DFT results

| Compound | Case | Functional | Remark | Smallest-magnitude principal value of the ²⁹Si hyperfine tensor [MHz] | Median-magnitude eigenvalue of A(²⁹Si) [MHz] | Silicon-29 hyperfine interaction along the principal axis of strongest coupling [MHz] |
|---|---|---|---|---|---|---|
| Si | vacancy–Ge complex (VSi–GeSi), charge +1, spin 1/2, about Cs symmetry, nucleus: Si with 4 Si at 2.36 Å, 5.92 Å from the atom with the most spin, mean of 2 alike | HSE | sensitive to the k-mesh; the isotropic part lacks core polarization | -9.01 | -9.42 | -14.8 |